Simulation summary

Cd5S4Te [I-4]; BLYP+D3(BJ) (remark: doubtful: it includes the strain energy of another functional's geometry); formation energy: -0.75 eV/atom
hafnium niobium carbide (HfNbC) [Fmmm]; DFT-PBEsol; longitudinal speed of sound in a polycrystal: 5.801 km/s; transverse speed of sound in a polycrystal: 3.292 km/s; elastic Debye temperature: 458.4 K
Ga2TaAsO8 [Cmmm]; DFT-PBEsol; bulk modulus: 206 GPa
CsRbSbF5 [Amm2], -1.6% (100) biaxial strain; DFT (LDA); calculated smallest direct gap: 4.712 eV
NaAgCdSiS2Se2 [P1]; DFT-HSE06; calculated smallest direct gap: 2.483 eV
cubic MnZrF6 [Fm-3m], -0.5% biaxial strain in the (001) plane; DFT-PBEsol; lowest optical phonon at the zone centre (negative if imaginary): -33.49 cm⁻¹
intermetallic CrCoPt2 [P4/mmm]; MACE-MPA-0 (machine-learned potential); lowest optical phonon at the zone centre (negative if imaginary): 104.8 cm⁻¹
W2Ru2GeSi7 [P4mm]; MACE-MPA-0 (machine-learned potential); elastic constant C44: 97.85 GPa; Poisson's ratio (Hill average): 0.315; longitudinal speed of sound in a polycrystal: 6.256 km/s; transverse speed of sound in a polycrystal: 3.253 km/s; elastic Debye temperature: 455.2 K
RbWF6 [R-3], on the lattice of RbCrF6; PET-OMat-S (machine-learned potential); lowest optical phonon at the zone centre (negative if imaginary): 67.31 cm⁻¹
HfZr2S3Se3 [P3m1]; DFT-HSE06; calculated smallest direct gap: 2.022 eV; hole mass (harmonic mean over directions): 0.330 m_e
H4SnNCl3 [R3]; DFT-HSE06; density: 2.139 g/cm³; mean distance to the nearest neighbour: 1.604 Å; lattice constant a: 7.436 Å; lattice constant c: 11.82 Å; mean distance from the Cl site to its first shell of neighbours: 2.246 Å
titanium zirconium tin phosphide (TiZrSn2P2) [P4mm]; DFT-r2SCAN; calculated band gap: 0.00 eV
cubic trivanadium silicide; DFT-HSE06; lowest optical phonon at the zone centre (negative if imaginary): -373.9 cm⁻¹
Hf2VSe4Te2 [P3m1], on the lattice of Hf2SnSe4Te2; DFT-HSE06; density of states within about 0.2 eV of the Fermi level: 0.218 states/eV per atom; spin polarisation near the Fermi level: 52.75 %; largest spin moment on one atom: 1.952 μB
palladium ruthenium fluoride (PdRuF6) [R-3], -0.5% (0001) biaxial strain; DFT-r2SCAN (remark: without LO-TO splitting); highest zone-center phonon: 579 cm-1
Sn6Se2Te3S [C2]; DFT-r2SCAN; lowest optical phonon at the zone centre (negative if imaginary): -54.14 cm⁻¹